Simulation summary

| Formula | Symmetry | System | Method | Cell volume per atom [Å^3/atom] |
|---|---|---|---|---|
| GeSi$_{3}$C$_{6}$ | #8 | at a pressure of 15 GPa | PET-OMAD-S (machine-learned potential) | 9.1 |